| Compound | System | Method | Remark | Result |
|---|---|---|---|---|
| amorphous mixed oxide of indium, gallium and zinc in the atomic proportions 2:1:1 | O atom (neighbours Ga at 1.88 Å (which has 4 O), Zn at 1.98 Å (4 O), Zn at 2.15 Å (5 O), In at 2.23 Å (6 O)), defect-free, melt-quenched sample 8, broadened by 1 eV, energy scale aligned to the experimental peak of ZnO | LAK with a full core hole on r2SCAN geometries | such values missed their lab check; a learned potential made the glass | O K-edge onset energy (σ = 0.25 Mb) 532.20 eV; center of gravity of the O K-edge absorption from 528 to 548 eV 538.69 eV; photon energy of the 1st of 3 absorption maxima at the oxygen K edge 534.4 eV; energy of the 2nd of 3 peaks in the O K-edge XANES 538.7 eV; O K-edge absorption peak energy (3rd of 3 peaks) 541.7 eV |
| indium gallium oxide (amorphous, 2 In per 1 Ga) | O atom (neighbours Ga at 1.93 Å (which has 5 O), In at 2.11 Å (6 O), In at 2.18 Å (5 O); 1.87 Å from the defect) at an O vacancy (charge +2; the missing O was bonded to 3 In and 1 Ga; nearest metals Ga at 2.1 Å, In at 2.2 Å, In at 2.6 Å, In at 2.6 Å and Ga at 3.3 Å), spectrum broadened by 1 eV, photon energies calibrated using the experimental ZnO peak | r2SCAN with half a core hole | such values missed their lab check; a learned potential made the glass | O K-edge onset energy (σ = 0.25 Mb) 531.43 eV; center of gravity of the O K-edge absorption from 528 to 548 eV 538.45 eV; photon energy of the 1st of 4 absorption maxima at the oxygen K edge 534.5 eV; energy of the 2nd of 4 peaks in the O K-edge XANES 539.2 eV; O K-edge absorption peak energy (3rd of 4 peaks) 541.5 eV; O K-edge XAS peak position (4th of 4 peaks) 545.5 eV |
| amorphous InGaZnO4 with a low mass density of 5.53 g cm⁻³ | O atom (neighbours Ga at 1.87 Å (which has 4 O), In at 2.02 Å (5 O), In at 2.14 Å (5 O)), no defects, quench no. 5, restructured to lower energy, spectral broadening 1 eV, energy calibration based on the experimental peak position of ZnO | LAK with a full core hole on r2SCAN geometries | such values missed their lab check; a learned potential made the glass | O K-edge onset energy (σ = 0.25 Mb) 531.61 eV; center of gravity of the O K-edge absorption from 528 to 548 eV 538.45 eV; photon energy of the 1st of 4 absorption maxima at the oxygen K edge 533.2 eV; energy of the 2nd of 4 peaks in the O K-edge XANES 535.0 eV; O K-edge absorption peak energy (3rd of 4 peaks) 537.5 eV; O K-edge XAS peak position (4th of 4 peaks) 544.4 eV |
| amorphous mixed oxide of indium, gallium and zinc in the atomic proportions 1:1:4 | O atom (neighbours Ga at 1.90 Å (which has 4 O), Zn at 2.03 Å (4 O), Zn at 2.14 Å (4 O), In at 2.17 Å (4 O)), defect-free, melt-quenched sample 6, broadened by 1 eV, energy scale aligned to the experimental peak of ZnO | LAK with a full core hole on r2SCAN geometries | such values missed their lab check; a learned potential made the glass | O K-edge onset energy (σ = 0.25 Mb) 531.93 eV; center of gravity of the O K-edge absorption from 528 to 548 eV 538.38 eV; photon energy of the 1st of 3 absorption maxima at the oxygen K edge 535.0 eV; energy of the 2nd of 3 peaks in the O K-edge XANES 537.6 eV; O K-edge absorption peak energy (3rd of 3 peaks) 544.4 eV |
| gallium zinc oxide (amorphous, 1 Ga per 5 Zn) | O atom (neighbours Ga at 1.85 Å (which has 5 O), Zn at 1.89 Å (4 O), Zn at 1.97 Å (4 O), Zn at 2.14 Å (4 O)), defect-free, melt-quenched sample 6, broadened by 1 eV, energy scale aligned to the experimental peak of ZnO | r2SCAN with half a core hole | such values missed their lab check; a learned potential made the glass | O K-edge onset energy (σ = 0.25 Mb) 532.70 eV; center of gravity of the O K-edge absorption from 528 to 548 eV 539.23 eV; photon energy of the 1st of 2 absorption maxima at the oxygen K edge 536.7 eV; energy of the 2nd of 2 peaks in the O K-edge XANES 540.4 eV |
| amorphous mixed oxide of indium, gallium and zinc in the atomic proportions 4:1:1 | O atom (neighbours Ga at 1.94 Å (which has 5 O), In at 2.11 Å (5 O), In at 2.13 Å (5 O)), defect-free, melt-quenched sample 5, broadened by 1 eV, energy scale aligned to the experimental peak of ZnO | r2SCAN with half a core hole | such values missed their lab check; a learned potential made the glass | O K-edge onset energy (σ = 0.25 Mb) 530.83 eV; center of gravity of the O K-edge absorption from 528 to 548 eV 538.66 eV; photon energy of the 1st of 4 absorption maxima at the oxygen K edge 534.1 eV; energy of the 2nd of 4 peaks in the O K-edge XANES 539.0 eV; O K-edge absorption peak energy (3rd of 4 peaks) 540.9 eV; O K-edge XAS peak position (4th of 4 peaks) 545.0 eV |
| indium zinc oxide (amorphous, 1 In per 5 Zn) | O atom (of those within 4 Å) whose 1s level changes most at an O vacancy (charge 0) | r2SCAN with half a core hole | such values missed their lab check; a learned potential made the glass; some sites may ionize in a larger cell; some sites include a lasting rearrangement of the glass | arithmetic mean of the oxygen K-edge onsets of 24 sites (defined at 0.25 Mb, 1 eV spectral broadening, energy axis calibrated with the measured ZnO peak) 531.27 eV; lower end of the range of oxygen K-edge onsets across 24 sites (defined at 0.25 Mb, 1 eV spectral broadening, energy axis calibrated with the measured ZnO peak) 530.08 eV; maximum O K-edge absorption onset over 24 sites (cross-section threshold 0.25 Mb, 1 eV broadening, calibrated to the measured ZnO peak) 531.89 eV; O K-edge onset std. dev. (1σ, 24 sites) 0.47 eV; mean O K-edge onset energy of the 9 sites coordinated by 1 In and 3 Zn (at a cross section of 0.25 Mb, 1 eV broadening, aligned to the experimental ZnO peak) 531.24 eV; O K-edge XAS onset energy averaged over the 8 sites coordinated by 4 Zn (at a cross section of 0.25 Mb, broadened by 1 eV, aligned to the experimental ZnO peak) 531.51 eV |
| gallium zinc oxide (amorphous, 1 Ga per 2 Zn) | O atom (neighbours Ga at 1.83 Å (which has 4 O), Ga at 1.83 Å (4 O), Ga at 2.08 Å (5 O)), defect-free, melt-quenched sample 1, broadened by 1 eV, energy scale aligned to the experimental peak of ZnO | LAK with a full core hole on r2SCAN geometries | such values missed their lab check; a learned potential made the glass | O K-edge onset energy (σ = 0.25 Mb) 532.48 eV; center of gravity of the O K-edge absorption from 528 to 548 eV 538.67 eV; photon energy of the 1st of 3 absorption maxima at the oxygen K edge 534.8 eV; energy of the 2nd of 3 peaks in the O K-edge XANES 538.6 eV; O K-edge absorption peak energy (3rd of 3 peaks) 541.9 eV |
| amorphous In-Ga-Zn oxide (In:Ga:Zn = 2:3:1) | O atom (neighbours Ga at 1.88 Å (which has 5 O), Ga at 1.89 Å (4 O), Zn at 2.10 Å (4 O), Zn at 2.12 Å (6 O)), defect-free, quenched sample 1, 1 eV broadening, energy scale calibrated to ZnO's measured peak | r2SCAN with a full core hole | such values missed their lab check; a learned potential made the glass | O K-edge onset energy (σ = 0.25 Mb) 532.33 eV; center of gravity of the O K-edge absorption from 528 to 548 eV 538.86 eV; photon energy of the 1st of 4 absorption maxima at the oxygen K edge 534.6 eV; energy of the 2nd of 4 peaks in the O K-edge XANES 538.0 eV; O K-edge absorption peak energy (3rd of 4 peaks) 540.3 eV; O K-edge XAS peak position (4th of 4 peaks) 545.2 eV |
| amorphous mixed oxide of indium, gallium and zinc in the atomic proportions 5:1:6 | O atom (neighbours In at 2.03 Å (which has 5 O), In at 2.05 Å (5 O), In at 2.24 Å (6 O)), defect-free, melt-quenched sample 6, broadened by 1 eV, energy scale aligned to the experimental peak of ZnO | LAK with a full core hole on r2SCAN geometries | such values missed their lab check; a learned potential made the glass | O K-edge onset energy (σ = 0.25 Mb) 531.07 eV; center of gravity of the O K-edge absorption from 528 to 548 eV 537.93 eV; photon energy of the 1st of 3 absorption maxima at the oxygen K edge 532.6 eV; energy of the 2nd of 3 peaks in the O K-edge XANES 537.3 eV; O K-edge absorption peak energy (3rd of 3 peaks) 543.3 eV |
| amorphous mixed oxide of indium, gallium and zinc in the atomic proportions 4:2:3 | O atom (of a hydroxyl; neighbours Ga at 2.11 Å (which has 6 O), In at 2.18 Å (6 O), In at 2.51 Å (6 O); H at 1.008 Å; 1.01 Å from the defect) at interstitial H (charge +1; as a hydroxyl; nearest metals Ga at 2.5 Å, In at 2.5 Å, In at 2.6 Å, Ga at 2.7 Å and In at 2.8 Å), spectrum broadened by 1 eV, photon energies calibrated using the experimental ZnO peak | r2SCAN with half a core hole | such values missed their lab check; a learned potential made the glass | O K-edge onset energy (σ = 0.25 Mb) 532.84 eV; center of gravity of the O K-edge absorption from 528 to 548 eV 539.90 eV; photon energy of the 1st of 2 absorption maxima at the oxygen K edge 534.7 eV; energy of the 2nd of 2 peaks in the O K-edge XANES 540.5 eV |
| amorphous mixed oxide of indium, gallium and zinc in the atomic proportions 5:1:3 | O atom (of a hydroxyl; neighbours Zn at 2.02 Å (which has 4 O), Zn at 2.03 Å (4 O), Zn at 2.08 Å (4 O); H at 0.997 Å; 1.0 Å from the defect) at interstitial H (charge +1; as a hydroxyl; nearest metals Zn at 2.3 Å, Zn at 2.4 Å, Zn at 2.6 Å, In at 2.8 Å and Zn at 3.0 Å), spectrum broadened by 1 eV, photon energies calibrated using the experimental ZnO peak | LAK with a full core hole on r2SCAN geometries | such values missed their lab check; a learned potential made the glass | O K-edge onset energy (σ = 0.25 Mb) 533.99 eV; center of gravity of the O K-edge absorption from 528 to 548 eV 539.45 eV; photon energy of the 1st of 2 absorption maxima at the oxygen K edge 535.7 eV; energy of the 2nd of 2 peaks in the O K-edge XANES 538.4 eV |
| gallium zinc oxide (amorphous, 5 Ga per 1 Zn) | O atom (neighbours Ga at 1.83 Å (which has 4 O), Ga at 1.95 Å (5 O), Zn at 2.07 Å (4 O)), defect-free, melt-quenched sample 3, broadened by 1 eV, energy scale aligned to the experimental peak of ZnO | r2SCAN with a full core hole | such values missed their lab check; a learned potential made the glass | O K-edge onset energy (σ = 0.25 Mb) 532.48 eV; center of gravity of the O K-edge absorption from 528 to 548 eV 538.33 eV; photon energy of the 1st of 3 absorption maxima at the oxygen K edge 534.3 eV; energy of the 2nd of 3 peaks in the O K-edge XANES 538.1 eV; O K-edge absorption peak energy (3rd of 3 peaks) 540.7 eV |
| indium zinc oxide (amorphous, 1 In per 1 Zn) | O atom (of those within 4 Å) whose 1s level changes most at an O vacancy (charge 0) | r2SCAN with a full core hole | such values missed their lab check; a learned potential made the glass; some sites may ionize in a larger cell; some sites aren't minima in HSE06; some sites include a lasting rearrangement of the glass | arithmetic mean of the oxygen K-edge onsets of 25 sites (defined at 0.25 Mb, 1 eV spectral broadening, energy axis calibrated with the measured ZnO peak) 531.47 eV; lower end of the range of oxygen K-edge onsets across 25 sites (defined at 0.25 Mb, 1 eV spectral broadening, energy axis calibrated with the measured ZnO peak) 530.77 eV; maximum O K-edge absorption onset over 25 sites (cross-section threshold 0.25 Mb, 1 eV broadening, calibrated to the measured ZnO peak) 532.33 eV; O K-edge onset std. dev. (1σ, 25 sites) 0.38 eV; mean O K-edge onset energy of the 10 sites coordinated by 2 In and 2 Zn (at a cross section of 0.25 Mb, 1 eV broadening, aligned to the experimental ZnO peak) 531.38 eV; mean O K-edge onset energy of the 3 sites coordinated by 3 In and 1 Zn (at a cross section of 0.25 Mb, 1 eV broadening, aligned to the experimental ZnO peak) 531.67 eV |
| amorphous In-Ga-Zn oxide (In:Ga:Zn = 1:4:1) | O atom (neighbours Ga at 1.85 Å (which has 4 O), Ga at 1.94 Å (4 O), In at 2.14 Å (5 O)), defect-free, quenched sample 6, 1 eV broadening, energy scale calibrated to ZnO's measured peak | r2SCAN with half a core hole | such values missed their lab check; a learned potential made the glass | O K-edge onset energy (σ = 0.25 Mb) 532.35 eV; center of gravity of the O K-edge absorption from 528 to 548 eV 538.89 eV; photon energy of the 1st of 4 absorption maxima at the oxygen K edge 534.9 eV; energy of the 2nd of 4 peaks in the O K-edge XANES 537.2 eV; O K-edge absorption peak energy (3rd of 4 peaks) 541.8 eV; O K-edge XAS peak position (4th of 4 peaks) 547.0 eV |
| amorphous mixed oxide of indium, gallium and zinc in the atomic proportions 3:2:1 | O atom (neighbours Zn at 1.91 Å (which has 4 O), In at 2.16 Å (5 O), In at 2.24 Å (6 O), In at 2.33 Å (6 O)), defect-free, melt-quenched sample 2, broadened by 1 eV, energy scale aligned to the experimental peak of ZnO | r2SCAN with half a core hole | such values missed their lab check; a learned potential made the glass | O K-edge onset energy (σ = 0.25 Mb) 531.89 eV; center of gravity of the O K-edge absorption from 528 to 548 eV 538.44 eV; photon energy of the 1st of 3 absorption maxima at the oxygen K edge 533.9 eV; energy of the 2nd of 3 peaks in the O K-edge XANES 538.1 eV; O K-edge absorption peak energy (3rd of 3 peaks) 543.5 eV |
| amorphous mixed oxide of indium, gallium and zinc in the atomic proportions 1:3:6 | hydroxyl's O at interstitial H (charge +1) | r2SCAN with half a core hole | such values missed their lab check; a learned potential made the glass; some sites aren't minima in HSE06; some sites include a lasting rearrangement of the glass | arithmetic mean of the oxygen K-edge onsets of 31 sites (defined at 0.25 Mb, 1 eV spectral broadening, energy axis calibrated with the measured ZnO peak) 533.79 eV; lower end of the range of oxygen K-edge onsets across 31 sites (defined at 0.25 Mb, 1 eV spectral broadening, energy axis calibrated with the measured ZnO peak) 532.60 eV; maximum O K-edge absorption onset over 31 sites (cross-section threshold 0.25 Mb, 1 eV broadening, calibrated to the measured ZnO peak) 534.62 eV; O K-edge onset std. dev. (1σ, 31 sites) 0.48 eV; mean O K-edge onset energy of the 7 sites coordinated by 1 Ga and 1 Zn (at a cross section of 0.25 Mb, 1 eV broadening, aligned to the experimental ZnO peak) 533.91 eV; mean O K-edge onset energy of the 3 sites coordinated by 1 Ga and 2 Zn (at a cross section of 0.25 Mb, 1 eV broadening, aligned to the experimental ZnO peak) 534.34 eV |
| amorphous mixed oxide of indium, gallium and zinc in the atomic proportions 1:2:1 | O atom (neighbours Ga at 1.82 Å (which has 4 O), Ga at 1.94 Å (5 O), In at 2.05 Å (5 O)), defect-free, melt-quenched sample 7, broadened by 1 eV, energy scale aligned to the experimental peak of ZnO | LAK with a full core hole on r2SCAN geometries | such values missed their lab check; a learned potential made the glass | O K-edge onset energy (σ = 0.25 Mb) 532.34 eV; center of gravity of the O K-edge absorption from 528 to 548 eV 538.84 eV; photon energy of the 1st of 3 absorption maxima at the oxygen K edge 534.9 eV; energy of the 2nd of 3 peaks in the O K-edge XANES 537.9 eV; O K-edge absorption peak energy (3rd of 3 peaks) 542.3 eV |
| non-crystalline In2O3 | O atom (neighbours In at 2.05 Å (which has 6 O), In at 2.14 Å (6 O), In at 2.24 Å (7 O), In at 2.57 Å (6 O)), defect-free, melt-quenched sample 6, broadened by 1 eV, energy scale aligned to the experimental peak of ZnO | r2SCAN with half a core hole | such values missed their lab check; a learned potential made the glass | O K-edge onset energy (σ = 0.25 Mb) 531.38 eV; center of gravity of the O K-edge absorption from 528 to 548 eV 538.22 eV; photon energy of the 1st of 3 absorption maxima at the oxygen K edge 533.4 eV; energy of the 2nd of 3 peaks in the O K-edge XANES 537.5 eV; O K-edge absorption peak energy (3rd of 3 peaks) 539.4 eV |
| gallium zinc oxide (amorphous, 1 Ga per 1 Zn) | mean spectrum of 8 random O atoms, defect-free, melt-quenched sample 2, broadened by 1 eV, energy scale aligned to the experimental peak of ZnO | LAK with a full core hole on r2SCAN geometries | such values missed their lab check; a learned potential made the glass | O K-edge onset energy (σ = 0.25 Mb) 532.23 eV; center of gravity of the O K-edge absorption from 528 to 548 eV 538.72 eV; photon energy of the 1st of 2 absorption maxima at the oxygen K edge 534.2 eV; energy of the 2nd of 2 peaks in the O K-edge XANES 537.1 eV |
| amorphous mixed oxide of indium, gallium and zinc in the atomic proportions 1:1:2 | O atom (neighbours Ga at 1.85 Å (which has 5 O), In at 2.10 Å (5 O), In at 2.15 Å (6 O), Zn at 2.38 Å (5 O)), defect-free, melt-quenched sample 5, broadened by 1 eV, energy scale aligned to the experimental peak of ZnO | LAK with a full core hole on r2SCAN geometries | such values missed their lab check; a learned potential made the glass | O K-edge onset energy (σ = 0.25 Mb) 532.20 eV; center of gravity of the O K-edge absorption from 528 to 548 eV 538.37 eV; photon energy of the 1st of 3 absorption maxima at the oxygen K edge 534.6 eV; energy of the 2nd of 3 peaks in the O K-edge XANES 537.1 eV; O K-edge absorption peak energy (3rd of 3 peaks) 539.4 eV |
| gallium zinc oxide (amorphous, 2 Ga per 1 Zn) | O atom (neighbours Ga at 1.85 Å (which has 5 O), Zn at 1.93 Å (4 O), Zn at 2.02 Å (4 O)), defect-free, melt-quenched sample 5, broadened by 1 eV, energy scale aligned to the experimental peak of ZnO | r2SCAN with a full core hole | such values missed their lab check; a learned potential made the glass | O K-edge onset energy (σ = 0.25 Mb) 532.09 eV; center of gravity of the O K-edge absorption from 528 to 548 eV 538.53 eV; photon energy of the 1st of 3 absorption maxima at the oxygen K edge 534.2 eV; energy of the 2nd of 3 peaks in the O K-edge XANES 539.9 eV; O K-edge absorption peak energy (3rd of 3 peaks) 543.4 eV |
| indium gallium oxide (amorphous, 1 In per 5 Ga) | O atom (neighbours Ga at 1.83 Å (which has 4 O), Ga at 1.84 Å (4 O), Ga at 1.95 Å (5 O)), defect-free, melt-quenched sample 7, broadened by 1 eV, energy scale aligned to the experimental peak of ZnO | r2SCAN with half a core hole | such values missed their lab check; a learned potential made the glass | O K-edge onset energy (σ = 0.25 Mb) 533.15 eV; center of gravity of the O K-edge absorption from 528 to 548 eV 539.64 eV; photon energy of the 1st of 3 absorption maxima at the oxygen K edge 535.0 eV; energy of the 2nd of 3 peaks in the O K-edge XANES 539.7 eV; O K-edge absorption peak energy (3rd of 3 peaks) 544.5 eV |
| indium gallium oxide (amorphous, 3 In per 1 Ga) | O atom (neighbours Ga at 1.86 Å (which has 4 O), In at 2.23 Å (5 O), In at 2.26 Å (6 O), In at 2.59 Å (6 O); 2.4 Å from the defect) at an O vacancy (charge +2; the missing O was bonded to 3 In and 1 Ga; nearest metals In at 1.9 Å, In at 2.2 Å, Ga at 2.4 Å, In at 2.6 Å and In at 3.3 Å), spectrum broadened by 1 eV, photon energies calibrated using the experimental ZnO peak | r2SCAN with half a core hole | such values missed their lab check; a learned potential made the glass | O K-edge onset energy (σ = 0.25 Mb) 531.73 eV; center of gravity of the O K-edge absorption from 528 to 548 eV 538.29 eV; photon energy of the 1st of 3 absorption maxima at the oxygen K edge 533.9 eV; energy of the 2nd of 3 peaks in the O K-edge XANES 539.3 eV; O K-edge absorption peak energy (3rd of 3 peaks) 546.9 eV |